crystal, theory, remark, result
crystalline Mo3Hf on amorphous Al2O3, r²SCAN, a learned potential made the glass, workfunction of the detached gate metal 4.327 eV; unrelaxed interfacial separation energy per unit area 3.057 J m⁻²
"crystalline Zr3WN4/amorphous HfO2 interface, with 4.5 interfacial O atoms per nm²", r²SCAN, a learned potential made the glass, workfunction of the detached gate metal 5.269 eV
Ir3Bi/amorphous HfO2 interface, r²SCAN, a learned potential made the glass, workfunction of the detached gate metal 3.859 eV; unrelaxed interfacial separation energy per unit area 0.231 J m⁻²
crystalline W3VC4 on amorphous Al2O3 with 2 O/nm² between them, r²SCAN, a learned potential made the glass, workfunction of the detached gate metal 5.070 eV; unrelaxed interfacial separation energy per unit area 1.718 J m⁻²
Ti3Ni/amorphous Al2O3 interface, r²SCAN, a learned potential made the glass, workfunction of the detached gate metal 3.556 eV; unrelaxed interfacial separation energy per unit area 3.816 J m⁻²
crystalline VWN2 on amorphous ZrO2, r²SCAN, a learned potential made the glass, workfunction of the detached gate metal 3.543 eV; unrelaxed interfacial separation energy per unit area 2.337 J m⁻²
Co3Al/amorphous Al2O3 interface, r²SCAN, a learned potential made the glass, workfunction of the detached gate metal 4.274 eV; unrelaxed interfacial separation energy per unit area 1.628 J m⁻²
"largely disordered NiZr/amorphous Al2O3 interface, with 7 interfacial O atoms per nm²", r²SCAN, a learned potential made the glass, workfunction of the detached gate metal 3.715 eV
"crystalline NbRu/amorphous Al2O3 interface, with 4.5 interfacial O atoms per nm²", r²SCAN, a learned potential made the glass, workfunction of the detached gate metal 4.605 eV; unrelaxed interfacial separation energy per unit area 2.150 J m⁻²
"largely disordered Tl3Nb/amorphous HfO2 interface, with 2 interfacial O atoms per nm²", r²SCAN, a learned potential made the glass, workfunction of the detached gate metal 4.227 eV; unrelaxed interfacial separation energy per unit area 1.629 J m⁻²
"largely disordered Cd3Hf/amorphous HfO2 interface, with 4.5 interfacial O atoms per nm²", r²SCAN, a learned potential made the glass, workfunction of the detached gate metal 4.705 eV
"crystalline W3Be/amorphous ZrO2 interface, with 2 interfacial O atoms per nm²", r²SCAN, a learned potential made the glass, workfunction of the detached gate metal 4.647 eV; unrelaxed interfacial separation energy per unit area 3.473 J m⁻²
crystalline Hf3VN4 on amorphous ZrO2, r²SCAN, a learned potential made the glass, workfunction of the detached gate metal 2.899 eV; unrelaxed interfacial separation energy per unit area 2.827 J m⁻²
CdOs/amorphous HfO2 interface, r²SCAN, a learned potential made the glass, workfunction of the detached gate metal 3.907 eV; unrelaxed interfacial separation energy per unit area 0.651 J m⁻²
Hf3Cr/amorphous Al2O3 interface, r²SCAN, a learned potential made the glass, workfunction of the detached gate metal 3.455 eV; unrelaxed interfacial separation energy per unit area 3.896 J m⁻²
"crystalline MoNbN2/amorphous Al2O3 interface, with 7 interfacial O atoms per nm²", r²SCAN, a learned potential made the glass, workfunction of the detached gate metal 6.327 eV